DFT results

Within RPBE, the (101) Au7CdAl2 surface (P21) (slab: large) is found to have an adsorption energy of OH by RPBE of -0.72 eV, an adsorption energy of OOH by RPBE of 3.01 eV and an adsorption energy of OH less that of OOH by RPBE of -3.73 eV.

the (110) Mg6AuIn3 surface (P4/mmm) was studied in r2SCAN meta-GGA, where its surface energy equals 0.70 J/m².

Y4AgSe3 (Cmmm) was studied in r2SCAN+rVV10, where its shear modulus equals 34 GPa and its Young's modulus equals 88 GPa.

Within r2SCAN meta-GGA, HfAl (Fm-3m) is found to have a volume of 20.9 Å³ per atom.